Calculated properties

Pd3AuSb8 (space group R-3) | OFR2 (remark: doubtful: it includes the strain energy of another functional's geometry) | ΔEf -0.29 eV atom⁻¹
Ti2CrN3 (space group C2/m) | PBEsol | ΔEf -1.47 eV atom⁻¹
Ca4GeTe5 (space group I4) | revTPSS (remark: doubtful: it includes the strain energy of another functional's geometry) | ΔEf -1.40 eV atom⁻¹
Nb2MoVS8 (space group Pmm2) | LDA (remark: doubtful: it includes the strain energy of another functional's geometry) | ΔEf -1.28 eV atom⁻¹
MnFeCoPd8 (space group Cm) | r²SCAN (remark: doubtful: it includes the strain energy of another functional's geometry) | ΔEf -0.19 eV atom⁻¹
CsInBr2 (space group C2/c) | r²SCAN | ΔEf -1.47 eV atom⁻¹
ZrMn6AlSn5 (space group P-6m2) | BEEF-vdW (remark: doubtful: it includes the strain energy of another functional's geometry) | ΔEf -0.10 eV atom⁻¹
W3Au (space group Fm-3m) | r²SCAN | ΔEf 0.60 eV atom⁻¹